AgNiTe$_2$ [R-3m] by r²SCAN → DOS near E$_F$ (about ±0.4 eV) 0.535 states/eV per atom
La$_2$Ni$_3$IrGe$_4$ [P4mm], neutral Ge antisite on the Ni site (GeNi) (5-fold site), supercell of 30 atoms by r2SCAN+rVV10 → DOS near E$_F$ (about ±0.4 eV) 0.595 states/eV per atom
MgNiSi3 [C2/m], Cu substituting for Ni, 1 in 10 by r²SCAN → DOS near E$_F$ (about ±0.4 eV) 0.226 states/eV per atom
MoRh$_2$Cu [I4/mmm] by LDA → DOS near E$_F$ (about ±0.4 eV) 0.651 states/eV per atom
CaRu6P4 [P-6m2], S substituting for P (9-fold site), 1 in 12 by HISS → DOS near E$_F$ (about ±0.4 eV) 0.306 states/eV per atom
Co$_2$Ni$_2$Cu$_3$ [R-3m] by PBEsol → DOS near E$_F$ (about ±0.4 eV) 0.914 states/eV per atom, spin polarisation in the vicinity of the Fermi level -59.14 %, max. atomic spin moment m$_s$ 1.617 μ_B
Bi$_2$O$_2$Te (bismuth oxytelluride) [I4/mmm], H atom occupying an O lattice site (HO), 10% H substitution by PBEsol → DOS near E$_F$ (about ±0.4 eV) 0.186 states/eV per atom
TaPt9Cu2 [P4/mmm] by PBEsol → DOS near E$_F$ (about ±0.4 eV) 0.865 states/eV per atom